Computed values

r2SCAN+rVV10 run on rhombohedral Sb2Se2S (space group R-3m, rhombohedral) finished: density = 5.50 g/cm³, energy above competing phases = 24 meV/atom, cohesive energy = 3.09 eV/atom
r2SCAN run on orthorhombic TaNbW (space group Fmm2, orthorhombic), (001) face finished: surface energy = 2.49 J/m2
PBEsol run on orthorhombic HfPtZn (space group Cmcm, orthorhombic), (130) face finished: work function = 4.28 eV
HSE06 run on tetragonal ordered Hf0.5Ti0.5O2 (space group P-421m, tetragonal) finished: calculated least direct gap = 4.08 eV, calculated band gap with spin-orbit coupling = 3.94 eV [experiment: Hf0.5Ti0.5O2 (orthorhombic, Pbcn): optical gap = 3.42 eV (nanostructure, nanocrystalline sputtered film, allowed indirect transition, optical transmission)]
HSE06 run on tetragonal MgMn5O8 (space group I-4m2, tetragonal) (remark: the magnetic order is undecided) finished: largest atomic moment = 4.04 μB, magnetisation = 0.38 T, lead of parallel spins over the best other order = -58 meV per magnetic atom
r2SCAN run on hexagonal Zr6FeTe2 (space group P-62m, hexagonal) finished: magnetic moment = 0.15 μB/atom
RPBE run on orthorhombic ErAsTe (space group Pnma, orthorhombic), (101) face (remark: on (101), next to Er) finished: barrier to splitting adsorbed CO2 in RPBE = 0.89 eV, barrier to splitting gaseous CO2 in RPBE = 0.722 eV, energy of CO2's fragments side by side in RPBE = 0.00 eV, transition-state energy for splitting CO2 in RPBE = 0.72 eV
PBEsol+U, on the structure from r2SCAN run on Ba2CrTaO6 (space group P63/mmc) finished: electronic permittivity = 5.35
r2SCAN run on hexagonal HfVN2 (space group P63/mmc, hexagonal), neutral vacant nitrogen site (Va_N) finished: change of the net moment by a vacancy = 0.78 μB
r2SCAN run on tetragonal RhSn2 (space group I4/mcm, tetragonal), (110) face (remark: on the first side of (110), nearest to Rh and Sn) finished: barrier to splitting adsorbed H2O in r2SCAN = 0.93 eV, barrier to splitting gaseous H2O in r2SCAN = 0.71 eV, energy of H2O's fragments side by side in r2SCAN = 0.02 eV, transition-state energy for splitting H2O in r2SCAN = 0.714 eV
r2SCAN+rVV10 run on monoclinic LaNi2In2 (space group C2/m, monoclinic), (310) face, no spin finished: surface energy = 1.15 J/m2
r2SCAN+rVV10 run on tetragonal Zr3Si2 (space group P4/mbm, tetragonal) finished: volume = 18.6 Å³/atom
r2SCAN, against HSE06's band edges run on m-HfO2, magnesium at the hafnium position (MgHf) finished: defect's deepest level, from the nearer band edge = 1.31 eV, peak of the defect's emission = 3.10 eV, defect's classical barrier to capture = 1.89 eV
r2SCAN run on orthorhombic ZrCu5B2 (space group Immm, orthorhombic), (103) face (remark: on (103), with the saddle 0.15 eV below the gas) finished: barrier to splitting gaseous NH3 in r2SCAN = 0.00 eV
r2SCAN run on orthorhombic Zr3CSb (space group Cmcm, orthorhombic) finished: bulk modulus = 142 GPa
r2SCAN run on tetragonal Sr3CdO (space group P4/mmm, tetragonal) finished: magnetic moment = 0.00 μB/atom
r2SCAN+rVV10 run on rhombohedral Ca6N2Te3 (space group R-3c, rhombohedral) finished: formation energy = -1.58 eV/atom
r2SCAN+rVV10 run on tetragonal ordered Cd0.5Zn0.5Se (space group P-4m2, tetragonal), neutral vacant selenium site (VSe), Se-rich finished: formation energy = 2.98 eV
RPBE run on tetragonal Ta5Ge2As (space group I4/mcm, tetragonal), slab: large (remark: −2.36 eV on another face) finished: adsorption energy of O by RPBE = -2.995 eV
r2SCAN+rVV10 run on pyrochlore Y2Ti2O7 finished: shear modulus = 112 GPa, Young's modulus = 286 GPa
r2SCAN run on rhombohedral Mo3Se4 (space group R-3, rhombohedral), (21-31) face finished: work function = 5.32 eV
r2SCAN+rVV10 run on orthorhombic HgV2O6 (space group Pbcn, orthorhombic), (010) face finished: surface energy = 0.50 J/m2
r2SCANh run on Mg16Sn15O45(NO3) (space group R3) finished: density = 5.51 g/cm³, energy above competing phases = 64 meV/atom
r2SCAN+DMFT at 600 K with a fixed double counting, paramagnetic run on Fe3Co2 (space group R-3m), double counting: fixed, kelvin: 600 finished: paramagnet's gap by DMFT = 0.0 eV, paramagnet's largest lasting local moment along one axis by DMFT = 2.16 μB, largest instantaneous local moment along one axis by DMFT = 2.53 μB